Calculated properties

Task: estimate the PW6B95-D3(BJ)//ωB97X-D3(BJ) result for the gas-phase reaction between MoO2Cl2 and SiF2 yielding the insertion product MoO2(SiClF2)Cl (remark: the same calculation in ωB97M-V missed its lab check on transition metals' reaction enthalpies; a species has a lower, rearranged form).
Answer: enthalpy change of the reaction at 298 K -104.2 kJ/mol

Q: What does r²SCAN-D4//ωB97X-D3(BJ) give for the gas-phase reaction Ti(N(CH3)2)4 + SiH(NH2)3 → TiH(N(CH3)2)3 + Si(NH2)3(N(CH3)2) (second reactant: a molecular model of a hydride on nitride; surface modeled: silicon nitride) (remark: not checked against measurements)?
A: The enthalpy change of the reaction at 298 K is 31.4 kJ/mol.

Q: What does r²SCAN-D4//PBE0-D3(BJ) give for the gas-phase reaction Al(CH3CH(CH2)CH3)2(N(CH3)2) → Al(CH3CH(CH2)CH3)(N(CH3)2)(CH3) + CH3CHCH2 (remark: not checked against measurements)?
A: The reaction enthalpy ΔrH at T = 298 K is 77.9 kJ/mol.

Task: estimate the PW6B95-D3(BJ)//ωB97X-D3(BJ) result for the exchange reaction TaBr5(g) + Al(CH3)3(g) → Ta(CH3)Br4(g) + Al(CH3)2Br(g) (remark: not checked against measurements).
Answer: enthalpy change of the reaction at 298 K -37.3 kJ/mol

Q: What does CCSD(T)//PBE0-D3(BJ) give for the gas-phase reaction MoO2Br → MoO2 + Br (remark: not checked against measurements; a large T1 diagnostic)?
A: The reaction enthalpy ΔrH at T = 298 K is 384.4 kJ/mol.

Q: What does r²SCAN-D4//PBE0-D3(BJ) give for the gas-phase reaction PdCp(allyl) + NH3 → Pd(allyl)(NH2) + CpH (remark: not checked against measurements)?
A: The reaction enthalpy ΔHr at T = 298 K is 124.3 kJ/mol.

Task: estimate the PBE0-D3(BJ)//ωB97X-D3(BJ) result for the gas-phase reaction Ru(EtCp)(dmpd) + SiH(NH2)3 → RuH(dmpd) + Si(NH2)3(cyclo[C(CH2CH3)CHCHCHCH]) (second reactant: a molecular model of a hydride on nitride; surface modeled: silicon nitride; dmpd: 2,4-dimethylpentadienyl) (remark: not checked against measurements).
Answer: enthalpy change of the reaction at 298 K 290.1 kJ/mol

Q: What does rev-vdW-DF2//PBE0-D3(BJ) give for the gas-phase reaction IrH(CO)4 → IrH(CO)3 + CO (remark: not checked against measurements)?
A: The reaction enthalpy ΔrH at T = 298 K is 113.4 kJ/mol.